Computed values

| compound | case | method | remark | ¹⁷O quadrupole coupling C_Q (eQV_zz/h) [MHz] |
|---|---|---|---|---|
| a-InGaZnO4 model prepared by cooling at 270 K/ps | O atom (bonded to 2 In and 1 Zn at 1.87 to 2.10 Å), sample 4, generated by quenching, no defect introduced | LAK on r²SCAN geometries | such values missed their lab check; a learned potential made the glass | 3.32 |